PBE+U run on LiSnV2F9 in C2/c, no. 15 finished: E_form = -3.0 eV atom⁻¹
PET-OMat-S (machine-learned potential) run on Al5N3As2 in I-4m2, no. 119 finished: E_form = -0.7 eV atom⁻¹